Simulation summary

Calculations on Hf2Se (Pnnm) with r²SCAN, for the best-conducting or the mean polarisation (remark: above a zero of ε1 at 1.23 eV that is too damped to count) yield a lowest plasmon energy for the most conductive or the average polarisation of 20.04 eV.